Computed values

Task: estimate the SCAN+rVV10 result for TiNb2Si2 (P4/mbm) (remark: doubtful: it includes the strain energy of another functional's geometry).
Answer: E_f -0.80 eV per atom

Q: What does MACE-MPA-0 (machine-learned potential) give for Ba2YTaO6 (P4/mmm)?
A: The E_f is -3.18 eV per atom.

Task: estimate the HSE06 result for Cd4Pd2GaAl (P-6m2) (remark: doubtful: it includes the strain energy of another functional's geometry).
Answer: E_f -0.42 eV per atom

Task: estimate the PBEsol result for CdMnSi (P4/nmm) (remark: not the ground state).
Answer: E_f -0.04 eV per atom

Q: What does PBEsol give for CaCu2S2 (P-3m1)?
A: The E_f is -1.00 eV per atom.

Task: estimate the mBEEF result for Mg3NbIr4 (I4/mmm) (remark: doubtful: it includes the strain energy of another functional's geometry).
Answer: E_f -0.51 eV per atom

Q: What does HSE06 give for GaCu2Ag (P4/mmm)?
A: The E_f is -0.04 eV per atom.

Task: estimate the HSE06 result for InYTe2 (Cccm) (remark: doubtful: it includes the strain energy of another functional's geometry).
Answer: E_f -0.91 eV per atom